Simulation summary

[HISS] Mo₄W₃ [No. 139], neutral missing tungsten atom (VW) (next to 8 Mo), supercell of 35 atoms: density of electronic states g(E) within roughly 0.4 eV on either side of the Fermi level = 0.402 states/eV per atom